According to ωB97M-V//ωB97X-D3(BJ), the gas-phase ion-pair formation e⁻ + 4-CF3C6H4NH2 → C6H6N⁺ (SMILES Nc1cc[c]cc1) + CF3⁻ + e⁻ (parent molecule: 4-(trifluoromethyl)aniline) (remark: not checked against measurements) has a thermodynamic threshold (T = 0 K) of 10.66 eV.
According to optB88-vdW//rev-vdW-DF2, transfer of CH3CH from adsorbed Ru(CH3CH) to the Ru(0001) surface, leaving a Ru adatom (remark: this method puts whole depositions too far uphill) has a reaction energy with each species adsorbed separately of -0.12 eV.